N impurity at the hcp Ru (10-11)[1-210] symmetric tilt GB, solute in interstitial positions, 1.52 per nm² of boundary area
functional: r2SCAN + Landauer transport
remark: this method missed its lab check on pure metals' clean boundaries
change in specific resistance relative to the clean grain boundary: 0.134 fΩ m²
resistance–area product (RA): 0.418 fΩ m²
average reflection probability R: 40.4 %
Landauer conductance per unit cross-sectional area: 0.9678 ×10¹⁵ S/m²

amorphous InGaZnO<sub>4</sub> cooled from the melt at 270 K/ps, Ga atom (bonded to 4 O; 3.48 Å from the defect) at an O vacancy holding one H (charge -1; as H on metal; the missing O was bonded to 2 In and 2 Zn; nearest metals Zn at 1.8 Å, In at 2.1 Å, Zn at 2.1 Å, In at 2.4 Å and Ga at 3.3 Å)
functional: HSE06 on r2SCAN geometries
remark: such values missed their lab check; a learned potential made the glass; it may ionize in a larger cell; metals trap two of the electrons, and in HSE06 such forms are almost never as stable as charge +1; the sign means little, as η is near 1
⁷¹Ga quadrupolar coupling constant C_Q: -12.2 MHz

Ni substituting for Si at the (110) twin boundary in MnP-type NiSi, one antisite atom per 0.68 nm²
functional: RPBE
remark: not checked against measurements; the fracture surfaces are metastable
Rice-Wang embrittlement energy per antisite atom, negative if embrittling, antisite atom at the most stable site of either fracture surface: 0.26 eV

non-crystalline Al<sub>2</sub>O<sub>3</sub> layer over a non-crystalline SiO<sub>2</sub> underlayer, interstitial H (charge +1; 1.5 Å into the amorphous SiO2 from the interface; nearest its centre are H at 0.0 Å, O at 1.0 Å and O at 2.0 Å) in a stack
functional: PBEsol on HSE06 geometries
remark: atoms' shifts narrowly missed their lab check; one small model of the interface; includes a wider rearrangement of the stack
O 1s ΔBE due to the defect (initial state, single atom, r = 1.0 Å from the defect centre): 1.22 eV
O 1s ΔBE due to the defect (initial state, single atom, r = 2.0 Å from the defect centre): 0.73 eV
Al 2p ΔBE due to the defect (initial state, single atom, r = 2.3 Å from the defect centre): 0.28 eV
Al 2p ΔBE due to the defect (initial state, single atom, r = 2.4 Å from the defect centre): 0.59 eV
O 1s ΔBE due to the defect (initial state, single atom, r = 2.7 Å from the defect centre): 0.14 eV
O 1s ΔBE due to the defect (initial state, single atom, r = 2.8 Å from the defect centre): 0.01 eV